We ran DFT-r2SCAN on Sc2IrPt3Ge4 (space group P-4m2) and found that its free-carrier plasma frequency is 4.12 eV, its rms electron group velocity at EF is 4.62 ×10⁵ m/s, its interconnect figure of merit ρλ is 14.4 ×10⁻¹⁶ Ω m², its lowest free-carrier plasma energy is 4.01 eV, its plasma frequency along the direction where it is highest is 4.34 eV and its product of resistivity and electron mean free path along the most favourable axis is 12.8 ×10⁻¹⁶ Ω m².

We ran DFT-r2SCAN on TaNbAuC (space group #160) and found that its free-carrier plasma frequency is 4.95 eV, its rms electron group velocity at EF is 4.66 ×10⁵ m/s, its interconnect figure of merit ρλ is 9.80 ×10⁻¹⁶ Ω m², its lowest free-carrier plasma energy is 4.49 eV, its plasma frequency along the direction where it is highest is 5.16 eV and its product of resistivity and electron mean free path along the most favourable axis is 8.88 ×10⁻¹⁶ Ω m².

We ran DFT-r2SCAN on La₃Mg₃Ir₂Pt (space group #189) and found that its free-carrier plasma frequency is 2.56 eV, its rms electron group velocity at EF is 3.51 ×10⁵ m/s, its interconnect figure of merit ρλ is 28.9 ×10⁻¹⁶ Ω m², its lowest free-carrier plasma energy is 2.13 eV, its plasma frequency along the direction where it is highest is 3.24 eV and its product of resistivity and electron mean free path along the most favourable axis is 17.2 ×10⁻¹⁶ Ω m².

We ran DFT-r2SCAN on Nb₂IrGa (space group #47) and found that its free-carrier plasma frequency is 5.79 eV, its rms electron group velocity at EF is 6.23 ×10⁵ m/s, its interconnect figure of merit ρλ is 9.84 ×10⁻¹⁶ Ω m², its lowest free-carrier plasma energy is 5.25 eV, its plasma frequency along the direction where it is highest is 6.18 eV and its product of resistivity and electron mean free path along the most favourable axis is 8.67 ×10⁻¹⁶ Ω m².

We ran DFT-r2SCAN on CaMnRhSi₂ (space group #119) and found that its free-carrier plasma frequency is 3.66 eV, its rms electron group velocity at EF is 4.92 ×10⁵ m/s, its interconnect figure of merit ρλ is 18.9 ×10⁻¹⁶ Ω m², its lowest free-carrier plasma energy is 3.60 eV, its plasma frequency along the direction where it is highest is 3.69 eV and its product of resistivity and electron mean free path along the most favourable axis is 17.7 ×10⁻¹⁶ Ω m².

We ran DFT-r2SCAN on TaMnB₄ (space group #191) and found that its free-carrier plasma frequency is 5.85 eV, its rms electron group velocity at EF is 6.37 ×10⁵ m/s, its interconnect figure of merit ρλ is 9.61 ×10⁻¹⁶ Ω m², its lowest free-carrier plasma energy is 5.71 eV, its plasma frequency along the direction where it is highest is 5.92 eV and its product of resistivity and electron mean free path along the most favourable axis is 9.41 ×10⁻¹⁶ Ω m².

We ran DFT-r2SCAN on Zr8Fe2Pd (space group C2/m) and found that its free-carrier plasma frequency is 1.96 eV, its rms electron group velocity at EF is 1.93 ×10⁵ m/s, its interconnect figure of merit ρλ is 27.7 ×10⁻¹⁶ Ω m², its lowest free-carrier plasma energy is 1.58 eV, its plasma frequency along the direction where it is highest is 2.31 eV and its product of resistivity and electron mean free path along the most favourable axis is 21.8 ×10⁻¹⁶ Ω m².

We ran DFT-r2SCAN on Y₃Ni₈Ir (space group #166) and found that its free-carrier plasma frequency is 2.78 eV, its rms electron group velocity at EF is 2.37 ×10⁵ m/s, its interconnect figure of merit ρλ is 16.4 ×10⁻¹⁶ Ω m², its lowest free-carrier plasma energy is 2.56 eV, its plasma frequency along the direction where it is highest is 2.88 eV and its product of resistivity and electron mean free path along the most favourable axis is 15.6 ×10⁻¹⁶ Ω m².

When La₃RhGa₃ (space group #12) is calculated with DFT-r2SCAN, the free-carrier plasma frequency is 2.23 eV, the rms electron group velocity at EF is 2.60 ×10⁵ m/s, the interconnect figure of merit ρλ is 27.6 ×10⁻¹⁶ Ω m², the lowest free-carrier plasma energy is 2.01 eV, the plasma frequency along the direction where it is highest is 2.53 eV and the product of resistivity and electron mean free path along the most favourable axis is 22.6 ×10⁻¹⁶ Ω m².

We ran DFT-r2SCAN on ordered CuTe₀.₂₅Se₀.₅S₀.₂₅ (space group #82) and found that its free-carrier plasma frequency is 4.01 eV, its rms electron group velocity at EF is 4.23 ×10⁵ m/s, its interconnect figure of merit ρλ is 14.7 ×10⁻¹⁶ Ω m², its lowest free-carrier plasma energy is 3.95 eV, its plasma frequency along the direction where it is highest is 4.03 eV and its product of resistivity and electron mean free path along the most favourable axis is 14.4 ×10⁻¹⁶ Ω m².

When Nb₂Pd₈Ge (space group #71) is calculated with DFT-r2SCAN, the free-carrier plasma frequency is 3.23 eV, the rms electron group velocity at EF is 3.88 ×10⁵ m/s, the interconnect figure of merit ρλ is 19.8 ×10⁻¹⁶ Ω m², the lowest free-carrier plasma energy is 1.60 eV, the plasma frequency along the direction where it is highest is 4.56 eV and the product of resistivity and electron mean free path along the most favourable axis is 9.96 ×10⁻¹⁶ Ω m².

When MnCoGe₄ (space group #87) is calculated with DFT-r2SCAN, the free-carrier plasma frequency is 2.82 eV, the rms electron group velocity at EF is 4.56 ×10⁵ m/s, the interconnect figure of merit ρλ is 30.9 ×10⁻¹⁶ Ω m², the lowest free-carrier plasma energy is 2.71 eV, the plasma frequency along the direction where it is highest is 2.88 eV and the product of resistivity and electron mean free path along the most favourable axis is 30.1 ×10⁻¹⁶ Ω m².